Simulation summary

Crystal  Space group  Case  Theory  Initial uniaxial-strain modulus [GPa]
intermetallic Al3Sc  Pm-3m  L1₂ structure, uniaxial deformation normal to (100) with the transverse lattice parameters held fixed  r2SCAN  206